Ir3Ag2Cu2 (I4mm, tetragonal)
functional: TPSS
density of states within about 0.2 eV of the Fermi level: 0.709 states/eV per atom

NbIr2 (Fd-3m, cubic)
functional: DFT (LDA)
density of states within about 0.2 eV of the Fermi level: 1.242 states/eV per atom